First-principles data

Al2SrAs2 (P63/mmc, hexagonal) was studied in LDA (remark: doubtful: it includes the strain energy of another functional's geometry), where its formation enthalpy equals -0.7 eV/atom.
CaSr4Ba (P4/mmm, tetragonal) was studied in r2SCAN+SOC (remark: doubtful: it includes the strain energy of another functional's geometry), where its formation enthalpy equals 0.0 eV/atom.
Within optPBE-vdW, ordered In0.8Ga0.2P (I-4, tetragonal) (remark: doubtful: it includes the strain energy of another functional's geometry) is found to have a formation enthalpy of -0.3 eV/atom.
CdTlF2Cl (P4mm, tetragonal) was studied in rVV10, where its formation enthalpy equals -1.8 eV/atom.
Within vdW-DF3-opt2, LiGeBiTe3 (P3m1, trigonal) (remark: doubtful: it includes the strain energy of another functional's geometry) is found to have a formation enthalpy of -0.4 eV/atom.
Within r2SCAN+D3(BJ), a sheet of TaMoTe4 (Pmn21) (1 layer) is found to have a formation enthalpy of -0.2 eV/atom.
Within r²SCAN, GaMg4Ba5 (P4/mmm, tetragonal) is found to have a formation enthalpy of -0.1 eV/atom.
Sn3Y2La4N2 (Imm2, orthorhombic) was studied in GGA-PBEsol, where its formation enthalpy equals -1.0 eV/atom.
Within SevenNet-0 (machine-learned potential), Sn2Na3F6Cl (R-3c, rhombohedral) is found to have a formation enthalpy of -2.4 eV/atom.
Within optB88-vdW, Y3PtGa3Sn2 (P-62m) (remark: doubtful: it includes the strain energy of another functional's geometry) is found to have a formation enthalpy of -0.7 eV/atom.
Within r²SCAN, SnPdS (Pca21, orthorhombic) is found to have a formation enthalpy of -0.6 eV/atom.
Within PET-OMat-S (machine-learned potential), MgIn2Se2Te2 (C2) is found to have a formation enthalpy of -0.6 eV/atom.
Within r²SCAN, Hf2Ti3CN4 (I4mm) is found to have a formation enthalpy of -1.8 eV/atom.
Zn5MgBa3Sb6 (P31m, trigonal) was studied in PET-OMat-S (machine-learned potential), where its formation enthalpy equals -0.5 eV/atom.
VNbTaN3 (P3m1, trigonal) was studied in revTPSS (remark: doubtful: it includes the strain energy of another functional's geometry), where its formation enthalpy equals -1.2 eV/atom.
Within MS1, ordered Sr2PtCd3Al0.5Ga3.5 (I-42m, tetragonal) (remark: doubtful: it includes the strain energy of another functional's geometry) is found to have a formation enthalpy of -0.4 eV/atom.